Calculated properties

According to ωB97M-V//ωB97X-D3(BJ), the gas-phase reaction e + GaCl2(NiPr2) → NiPr2⁺ + GaCl2⁻ + e (ion-pair formation, rearranged cation) (remark: not checked against measurements) has a thermochemical reaction threshold ΔE(0 K) of 4.62 eV.
According to r²SCAN, the recoil ejection of HfCl3 from the surface of chlorinated m-HfO2(-111) with 2.3 on-top Cl and 6.9 bridge-site Cl per nm² (HfCl3 with its shared ligands kicked outward normal to the surface, its Hf bonded to 4 surface O atoms and its Cl atoms making 5 bonds to surface Hf, Hf 2.16 Å under the uppermost atom, 1.31 nm², 0 K) has an average net atomic charge (Bader) per O atom bonded to it before the recoil is applied of -1.27 e.
At the HSE06 on r2SCAN geometries level, an O atom (bonded to 1 Ga and 3 Zn; to 1 Ga and 2 Zn without the defect; 3.42 Å from the defect) at an O vacancy (charge +2; the missing O was bonded to 1 Ga and 2 Zn; nearest metals Zn at 1.7 Å, Ga at 2.6 Å, Zn at 3.1 Å, Zn at 3.2 Å and Ga at 3.3 Å) in amorphous Ga-Zn mixed oxide with a molar Ga-to-Zn ratio of 1:2 (remark: such values missed their lab check; a learned potential made the glass; the sign means little, as η is near 1) shows a ¹⁷O C_Q of -3.52 MHz.
According to PBEsol on HSE06 geometries, a pair made of an arsenic-on-nitrogen substitution and a manganese-on-gallium substitution in GaN (gallium mononitride) (charge +1, spin 3/2, about Cs symmetry, nucleus: Ga with 4 N at 1.94 to 1.98 Å, 3.29 Å from the atom with the most spin, mean of 2 alike) has a nuclear quadrupole coupling constant (NQCC) of gallium-69 of 8.64 MHz and a site spin magnetisation (Voronoi-cell integration) of 0.013 electrons.
At the HSE06 ΔSCF on r2SCAN geometries level, a pair made of a germanium-on-lanthanum substitution and a silicon-on-lanthanum substitution in A-type lanthanum sesquioxide (charge 0, atom: O with 1 Si at 1.64 Å and 3 La at 2.53 to 3.26 Å, 1.6 Å from the defect) (remark: such values missed their lab check) shows an O 1s binding energy shift with respect to the corresponding site in the pristine bulk of 0.81 eV and an O 1s BE shift referenced to the mean over O sites in the pristine host of 0.94 eV.
At the optB88-vdW//rev-vdW-DF2 level, the reaction Rh(CH2CHCHCH2)(Cp)* → Rh(cyclo[CCHCHCHCH])(CH2CHCHCH2)* + H* on Rh(111) precovered with 5.7 NH per nm² (periodic surface cell of 1.57 square nanometres) (remark: the same calculation in rev-vdW-DF2 missed its lab check on clean surfaces' barriers; an adsorbate's ring lies on the surface, and has nearly left its metal; an adsorbed state may be short-lived) shows a transition-state energy relative to the adsorbed reactant of 0.53 eV.
At the r2SCAN+rVV10 level, the etch step (*C)3Si• + NF3(g) → (*C)3SiF + NF2(g) (the dangling bond taking F from NF3) on (0001) face of 4H-SiC with one hydrogen atom bonded to every surface silicon atom (lateral cell size: 0.98 nm²) (remark: on the hexagonally stacked one of this polytype's two terraces) shows an interatomic distance between the newly bonded Si and F atoms in the product of 1.61 Å.
At the r²SCAN level, Si diffusion along the coincidence interface of Cu(111) with bcc Ta(110) (14:10 lattice match, 10.2° rotation, strains of 3.1% and -2.7% in Ta) (remark: this method missed its lab check; an idealized interface) shows an energy of substitutional Si above the most favourable Si configuration there of 0.00 eV, an energy of the Si–vacancy pair on the Cu lattice sites above the Si ground-state configuration there of 0.34 eV and an E(Si interstitial or interstitialcy) − E(most stable Si state there) of 1.60 eV.
According to RPBE on r2SCAN geometries, Zr at an Hf site in a-Hf41Si11N48 (sample mean, one value per site) (remark: not checked against measurements; a learned potential made the glass; sites were chosen for an easy hop of the host's atom) has a binding energy with an adjacent hafnium vacancy, positive when binding is favorable of 0.00 eV, a hopping barrier to a neighbouring vacant Hf site of 1.62 eV and an E_a(vacancy hop) − E_a(Hf self-hop), from barrier difference minus vacancy binding of -0.03 eV.
At the DD-PBE0 on HSE06 geometries level, a cobalt interstitial defect in Si (elemental silicon) (charge 0, spin 1/2, about D3d symmetry, nucleus: Si with 4 Si at 2.36 to 2.37 Å, 3.52 Å from the atom with the most spin, mean of 2 alike) (remark: not HSE06's ground state) shows a site spin magnetisation (Voronoi-cell integration) of 0.002 electrons.
According to r2SCAN+rVV10, the etch step *AuF + *F → AuF2(g) (the Au is an adatom, and takes F from the terrace) on Au(111) with 3.4 F/nm² on the terrace (in-plane supercell area: 1.16 nm2) (remark: not checked against measurements; the open-shell product is less sure) has a net reaction energy after product desorption of 2.06 eV and an energy change on desorption of the gaseous product of 2.70 eV.
At the HSE level, C on Si's site next to interstitial K in α-quartz SiO2 (P3221) (charge 0, spin 1/2, about C1 symmetry, nucleus: O with 1 C at 1.37 Å, 1 Si at 1.64 Å and 1 K at 2.48 Å, 1.37 Å from the atom with the most spin) shows a ¹⁷O isotropic hyperfine coupling constant of -12.5 MHz, a uniaxial hyperfine constant b of the oxygen-17 nucleus (A∥ = a + 2b) of -16.3 MHz, an eQV_zz/h at the ¹⁷O nucleus of -9.22 MHz, an EFG asymmetry parameter η of 0.39, a site spin magnetisation (Voronoi-cell integration) of 0.085 electrons and a site-projected net spin of s character (PAW sphere) of 0.002 electrons.
At the r2SCAN on r2SCAN+rVV10 geometries level, a C atom (in C4H10AlO; bonded to 3 H and C; 0.6 Å above the adsorbate-free surface's top heavy atom) of the adsorbed product of the step O-H* + AlMe2(OiPr) → O-AlMe(OiPr)* + CH4 on α-Al2O3(0001) chlorinated to 5.1 terminal Cl and 5.1 bridging OH per nm² (coverage 0.73 × 10¹⁴ cm⁻²) (remark: the product may have lower forms) shows a ground-state QTAIM charge of C of -0.01 e, a Bader charge on C in the core-hole state, including the charge of the hole of -1.13 e and a Bader electron gain ΔN of the adsorbate in response to core ionization (overestimates the transferred charge) of 0.12.
At the LAK on r2SCAN geometries level, an In atom (bonded to 5 O; 2.49 Å from the defect) at an O vacancy holding one H (charge -1; as H on metal; the missing O was bonded to 2 In and 2 Zn; nearest metals Zn at 1.8 Å, Zn at 2.0 Å, In at 2.3 Å, In at 2.7 Å and Zn at 3.4 Å) in amorphous In-Zn mixed oxide with a molar In-to-Zn ratio of 1:5 (remark: such values missed their lab check, which had only other elements; a learned potential made the glass; it may ionize in a larger cell; metals trap two of the electrons, and in HSE06 such forms are almost never as stable as charge +1) shows an indium-115 quadrupolar coupling C_Q of 290 MHz.
According to r2SCAN on r2SCAN+rVV10 geometries, a surface Y atom (bonded to 5 O, and to 2 O of the adsorbate; 1.1 Å below the adsorbate-free surface's top heavy atom) beside reacted hexafluoroacetylacetone (enol) (split into C5HF6O2 (on Y) and H (on O)) on clean (111) facet of bixbyite-structured Y2O3 (coverage 0.52 × 10¹⁴ cm⁻²) (remark: other products may be lower) has a ground-state QTAIM charge of Y of 2.23 e and a Bader charge on Y in the core-hole state, including the charge of the hole of 2.55 e.
At the HSE level, a Ga dangling bond (backed by two As and one O) with added SH near the interface of Al2O3 on Ga-terminated GaAs(001) (0.7 Å into the GaAs from interface 1, the upper cation-terminated (001) face of GaAs against Al2O3) (remark: one site in one model; the site was built around H, so may be tight; a lower structure may be missing; the passivant also bonds to other atoms; not checked against measurements) shows a passivation reaction energy (negative if exothermic) exchanging atoms with orthorhombic S8 and H2 molecules (Fermi level at mid-gap of GaAs) of -0.79 eV and a passivation energy ΔE_pass with H2S as precursor and 1/2 H2 as by-product (negative = exothermic), E_F at midgap of GaAs of -0.36 eV.